Simulation summary

Crystal, Space group, Theory, Softest optical mode frequency at q = 0 (negative if unstable) [1/cm]
Sn3GeSSe7, Cm, PET-MAD-S 1.6+D3(BJ) (machine-learned potential), 44.42
LaPtGe₃, I4mm, SevenNet-l3i5 (machine-learned potential), 60.00
magnesium bismuthide, R3̄c, PET-MAD-S 1.6 (machine-learned potential), 41.41
TiCoNiGa, F4̄3m, DFT (PBEsol), 152.9